Simulation summary

r2SCAN run on Ag3Sb11 (Cm) finished: atomic volume = 33.7 Å^3/atom
Hartree-Fock run on Hf3PtS7Te (R3m) finished: atomic volume = 25.4 Å^3/atom
AM05 run on PbSbO2I (P2_1/m) finished: atomic volume = 24.0 Å^3/atom
PBEsol run on Sc3Y2N5 (I4/mmm) finished: atomic volume = 12.5 Å^3/atom
LDA run on LaScGa2 (Fm-3m) finished: atomic volume = 21.5 Å^3/atom
SevenNet-0 (machine-learned potential) run on Sr2CaAl3 (P4/mmm) finished: atomic volume = 29.5 Å^3/atom
MACE-MPA-0 (machine-learned potential) run on YRu2GaSi (I4mm) finished: atomic volume = 17.7 Å^3/atom
HISS run on SrLa2InN (P4/mmm) finished: atomic volume = 27.6 Å^3/atom
r²SCAN+D4 run on Ga3B4P7 (I-4m2), under biaxial strain of -3% in the (100) plane finished: atomic volume = 14.2 Å^3/atom
optB88-vdW run on Zr2S (P-3m1) finished: atomic volume = 20.3 Å^3/atom
LDA run on Ti2Ge (P4/nmm) finished: atomic volume = 15.3 Å^3/atom
PBEsol run on Li2AgAuZrS4 (I222) finished: atomic volume = 21.4 Å^3/atom